First-principles data

1. monoclinic Hf4Zr4CN (C2/m): r2SCAN meta-GGA DOS within ~0.2 eV of E_F 0.764 states/eV per atom
2. orthorhombic Mn2FeAl2B2 (Cmmm): r2SCAN meta-GGA DOS within ~0.2 eV of E_F 0.451 states/eV per atom
3. trigonal CdSnZnSe3 (P3m1): WC DOS within ~0.2 eV of E_F 0.129 states/eV per atom
4. rhombohedral In4NAs2Sb (R3m), -3% axial strain in the [0001] direction: TASK DOS within ~0.2 eV of E_F 0.092 states/eV per atom
5. rhombohedral Zr3O (R-3c), +2.25% axial strain in the [11-20] direction: HSE06 hybrid DFT DOS within ~0.2 eV of E_F 0.269 states/eV per atom, E_strain 4.702 meV/atom, uniaxial stress (tension positive) 3.808 GPa
6. A15 Ta3Au (Pm-3n): r2SCAN meta-GGA DOS within ~0.2 eV of E_F 1.383 states/eV per atom
7. tetragonal YbScRh2Te2 (P-4m2), +1% (001) biaxial strain: GGA-PBEsol (remark: doubtful: two programs disagree under PBEsol) DOS within ~0.2 eV of E_F 0.580 states/eV per atom, E_strain 2.314 meV/atom
8. cubic ReFe2Si (Fm-3m): GGA-PBEsol DOS within ~0.2 eV of E_F 0.757 states/eV per atom, mean carrier speed at the Fermi energy 2.842 10⁵ m/s, near-E_F spin polarization 66.24 %, largest local magnetic moment (spin contribution) 1.193 μB